Calculated properties

Task: estimate the r2SCAN meta-GGA result for hawleyite (CdS).
Answer: mean lattice thermal conductivity at 300 K 16.27 W/(m K) and mean lattice thermal conductivity at 300 K with a single isotope of each element 17.21 W/(m K)
Experiment gives CdS (hexagonal, P63mc) a thermal conductivity of 15.9 W/(m K) (single crystal, 298 K).

Q: What does MS0 give for triclinic MoZr3S4Se2Te2 (No. 1) (remark: doubtful: it includes the strain energy of another functional's geometry)?
A: The formation energy is -1.1 eV per atom.

Q: What does PET-OMat-S (machine-learned potential) give for tetragonal intermetallic Pd2Au2Zn (No. 139)?
A: The elastic constant C44 is 56.26 GPa, the Poisson's ratio (Hill average) is 0.383, the longitudinal speed of sound in a polycrystal is 3.683 km/s, the transverse speed of sound in a polycrystal is 1.604 km/s and the elastic Debye temperature is 214.0 K.

Q: What does DFT (PBEsol) give for tetragonal TiZrW2Si2 (titanium zirconium tungsten silicide) (No. 107)?
A: The lowest optical phonon at the zone centre (negative if imaginary) is 136.4 cm⁻¹.

Q: What does MACE-MPA-0 (machine-learned potential) give for Ga3B4P7 (I-4m2)?
A: The volume is 15 Å³ per atom.

Q: What does DFT (PBEsol) give for trigonal Ba3P2O2S6 (No. 164) (remark: without LO-TO splitting)?
A: The highest zone-center phonon frequency is 1048 cm⁻¹.

Q: What does r²SCAN-L give for MoCu (Amm2) (remark: doubtful: it includes the strain energy of another functional's geometry)?
A: The formation energy is 0.3 eV per atom.

Task: estimate the HSE06 hybrid DFT result for tetragonal intermetallic Ti3AuAl2 (No. 123) (using the Ti3CuAl2 cell parameters).
Answer: theoretical band gap 0.0 eV

Q: What does BEEF-vdW give for monoclinic SnSiGe5C (No. 8)?
A: The formation energy is 0.3 eV per atom.

Task: estimate the r²SCAN+D4 result for KRbSrZn2Se4 (Cm).
Answer: hole mass (harmonic mean over directions) 0.816 m_e

Task: estimate the PET-OMAD-S (machine-learned potential) result for dolomite-type BaB2SnO6 (biaxial ε_∥ = -0.5%, (0001) plane).
Answer: volume 13 Å³ per atom

Task: estimate the rev-vdW-DF2 result for orthorhombic intermetallic La2Pt4ZnAg3 (No. 21).
Answer: density of states within about 0.2 eV of the Fermi level 0.376 states/eV per atom

Q: What does r2SCAN meta-GGA give for tetragonal intermetallic BaMg2PtAu (No. 107)?
A: The resistivity from phonons at 300 K (in the basal plane) is 15.53 μΩ cm, the resistivity from phonons at 300 K (along c) is 10.77 μΩ cm, the electron-phonon coupling constant λ is 0.267 and the electrons' mean free path at 300 K is 12.98 nm.

Task: estimate the DFT (PBEsol) result for tetragonal intermetallic Ir3Ga (No. 123) (remark: doubtful).
Answer: Drude plasma energy (along c) 5.375 eV

Q: What does r2SCAN meta-GGA give for trigonal Nb3Ge2Sn (No. 156)?
A: The formation energy is 0.4 eV per atom.

Task: estimate the optB88-vdW result for hexagonal Rb2AgAuTe2 (rubidium silver gold telluride) (No. 187) (using the K2AgAuTe2 cell parameters) (remark: without LO-TO splitting).
Answer: highest zone-center phonon frequency 147 cm⁻¹

Task: estimate the DFT (PBEsol) result for monoclinic Al3GaN3As (No. 6) (under uniaxial strain of +1.6% in the [100] direction).
Answer: theoretical band gap 0.0 eV

Task: estimate the DFT (PBEsol) result for rhombohedral Cd2InAl3O8 (cadmium indium aluminum oxide) (No. 166) (remark: without LO-TO splitting).
Answer: highest zone-center phonon frequency 697 cm⁻¹

Task: estimate the DFT (PBEsol) result for AgO (P42/mmc).
Answer: density of states within about 0.2 eV of the Fermi level 0.439 states/eV per atom, mean Fermi velocity 3.603 10⁵ m/s, Drude plasma energy (mean over directions) 3.408 eV, Drude plasma energy (in the basal plane) 3.019 eV, Drude plasma energy (along c) 4.075 eV and resistivity times mean free path, ρλ (mean over directions) 16.95 10⁻¹⁶ Ω m²

Task: estimate the LAK result for MgYPdAu (F-43m).
Answer: formation energy -0.7 eV per atom

Q: What does HSE06 hybrid DFT give for tetragonal intermetallic PdAuIn4 (No. 123)?
A: The bulk modulus is 78 GPa.

Task: estimate the r2SCAN meta-GGA result for monoclinic ordered In0.25Al0.75N (No. 6).
Answer: volume 12 Å³ per atom

Q: What does r2SCAN meta-GGA give for rhombohedral CaLa2ZrO6 (calcium lanthanum zirconium oxide) (No. 148)?
A: The volume is 15 Å³ per atom.

Task: estimate the MS-B86bl result for orthorhombic Ta2ZrSi6 (tantalum zirconium silicide) (No. 21).
Answer: formation energy -0.5 eV per atom